Computed values

Compound	Symmetry	System	Method	Remark	Result	measured
AlMg6Zn	C2/m, No. 12	neutral Zn self-interstitial (Zn_i), 32-atom simulation cell	r2SCAN	-	maximum change in position of a host atom 1.299 Å	-
NaBa3RuO6	R-3c	Cs substituting for Ba, 1 in 12	HSE06	not the ground state; doubtful: the k-mesh, or the interpolation on it, may be too coarse	calculated electronic gap between occupied and empty levels 0.094 eV	-
(100)-oriented magnesium selenate surface	I-4, No. 82	13.5 Å slab	HSE06	-	calculated direct band gap 5.347 eV	-
Ti2CoGa	P4/mmm	(110) surface, 5.9 Å film	PBEsol	-	D(E) averaged from about 0.2 eV below to about 0.2 eV above EF 0.822 states/eV per atom	-
PtCu3	Pm-3m	(111) surface, 6.4 Å film	PBEsol	-	calculated band gap Eg 0.00 eV	bulk PtCu3 (ordered L1_2, Pm-3m): band gap = 0 eV (metallic, no gap)
CaIrCoSi2	I-4m2	(100) surface, 7.9 Å film	PBEsol	-	D(E) averaged from about 0.2 eV below to about 0.2 eV above EF 0.520 states/eV per atom	-
InLaPdPt	-	(10-10) film, thickness of about 8 Å, with substitution of the outermost La by Lu	rMS-RPBEl	-	D(E) averaged from about 0.2 eV below to about 0.2 eV above EF 0.578 states/eV per atom	-
PPdRu	F-43m, No. 216	Co substituting for Pd (Co_Pd), substituted fraction x = 1/8	PET-OMat-S (machine-learned potential)	-	ΔE_sub 0.10 eV	-